Computed values

Crystal  Space group  Functional  Remark  Bulk/shear modulus ratio  Longitudinal wave velocity [km/s]  S-wave velocity VS [km/s]  Average sound speed v_avg [km/s]  Debye temperature θD [K]  Glass limit of κ_lat [W m⁻¹ K⁻¹]
AgZn2GaS4  I-42m  r²SCAN  -  2.64  5.04  2.53  2.83  308  0.75
Au2Zn2Sb  I4/mmm  r²SCAN  metallic, and in good metals electrons carry most of the heat  6.29  3.25  1.18  1.34  150  0.44